C2H7N3O2 [P-1] (biaxially strained by +1.2% in the (010) plane) was studied in rVV10, where its energy relative to the unstrained cell equals 0.214 meV/atom and its mean in-plane stress, positive in tension equals 0.298 GPa. Pb3SnCo8Mn4 [Pm-3m] (uniaxially strained by -0.8% along [001]) was studied in MACE-MPA-0 (machine-learned potential), where its energy relative to the unstrained cell equals 0.292 meV/atom and its uniaxial stress, positive in tension equals -0.830 GPa. Within DFT-PBEsol, Cd3Hg2S3Te2 [I-4m2] (-1.2% uniaxial strain along [001]) is found to have an energy relative to the unstrained cell of 0.328 meV/atom and a uniaxial stress, positive in tension of -0.273 GPa. ZnMgSrF6 [P312] (biaxially strained by +1% in the (0001) plane) was studied in PET-MAD-S 1.6+D3(BJ) (machine-learned potential), where its energy relative to the unstrained cell equals 0.932 meV/atom and its mean in-plane stress, positive in tension equals 1.084 GPa. BiTaLi6O8 [Fmm2] (uniaxially strained by -3% along [010]) was studied in r2SCAN+SOC, where its energy relative to the unstrained cell equals 4.216 meV/atom and its uniaxial stress, positive in tension equals -4.763 GPa. Within rev-vdW-DF2, SnGeSSe3 [P21/m] (biaxially strained by +3% in the (100) plane) (remark: doubtful: it relaxed to a cell whose proportions differ from the given one's by over 8%) is found to have an energy relative to the unstrained cell of 14.33 meV/atom and a mean in-plane stress, positive in tension of 2.846 GPa. Within DFT-PBEsol, TlSe-type InTe (uniaxially strained by +1.6% along [001]) is found to have an energy relative to the unstrained cell of 1.281 meV/atom and a uniaxial stress, positive in tension of 0.815 GPa. Within PET-OMat-S (machine-learned potential), AlCo2Ta2 [P4/mbm] (biaxially strained by -1.5% in the (001) plane) is found to have an energy relative to the unstrained cell of 4.128 meV/atom and a mean in-plane stress, positive in tension of -2.966 GPa. In3AuAl3Ge2 [P-62m] (+2.4% biaxial strain in the (10-10) plane) was studied in hybrid DFT (HSE06) (remark: doubtful), where its energy relative to the unstrained cell equals 8.312 meV/atom. Al2SrO4 [P21] ((010)-plane biaxial strain: -1.5%, cell clamped out of plane) was studied in rigid-ion Morse (force field), where its energy relative to the unstrained cell equals 3.275 meV/atom and its mean in-plane stress, positive in tension equals -2.724 GPa. Within PET-MAD-S 1.6 (machine-learned potential), Ba3Ge4 [Cmmm] (-0.5% biaxial strain in the (001) plane) is found to have an energy relative to the unstrained cell of 0.321 meV/atom and a mean in-plane stress, positive in tension of -0.319 GPa. Within DFT-PBEsol, Zn13Fe [C2/m] (biaxially strained by +2.4% in the (001) plane) (remark: doubtful) is found to have an energy relative to the unstrained cell of 8.750 meV/atom. Within PET-OMat-S (machine-learned potential), Al2FeV3C2 [P3m1] ((0001)-plane biaxial strain: +2%, cell clamped out of plane) is found to have an energy relative to the unstrained cell of 10.84 meV/atom and a mean in-plane stress, positive in tension of 7.104 GPa. Within SevenNet-l3i5 (machine-learned potential), MnNb2Zr [P4/mmm] (uniaxially strained by +3% along [110]) is found to have an energy relative to the unstrained cell of 3.563 meV/atom and a uniaxial stress, positive in tension of 2.152 GPa. Al2Co5Ti3 [P4/mmm] (biaxially strained by +1.2% in the (001) plane) was studied in PET-OMat-S (machine-learned potential), where its energy relative to the unstrained cell equals 2.808 meV/atom and its mean in-plane stress, positive in tension equals 2.936 GPa. rhombohedral AlBiO3 [R3c] (uniaxially strained by -2.4% along [11-20]) was studied in DFT (r2SCAN), where its energy relative to the unstrained cell equals 4.702 meV/atom and its uniaxial stress, positive in tension equals -5.620 GPa.